Simulation summary

1. MnS2Sc (P4/mmm, No. 123): PBEsol net magnetic moment 1.05 μB/atom
2. Ni5PPt6 (Immm, No. 71): PBEsol net magnetic moment 0.32 μB/atom
3. FePt4 (I4/m, No. 87), (110)-oriented surface, 8.7 Å film: HISS (remark: doubtful: the cells may be in different spin or electronic states, so their differences needn't come from the stated change) net magnetic moment 1.06 μB/atom
4. Fe4MnNi5 (P4/m, No. 83): r2SCAN net magnetic moment 1.87 μB/atom
5. CoCu4, (0001)-oriented film, about 10 Å thick ({111} on the underlying cubic axes), with Ag for the outermost Cu: MS-B86bl net magnetic moment 0.34 μB/atom
6. Cu2FePt3 (Cmmm, No. 65): HSE06 net magnetic moment 0.74 μB/atom
7. Cu8Ga4HfMn2Ti (I4/mmm, No. 139): PBEsol net magnetic moment 0.47 μB/atom
8. KMnF3 (P21/m), (001) surface, 8.8 Å film: HSE06 (remark: not the ground state) net magnetic moment 1.00 μB/atom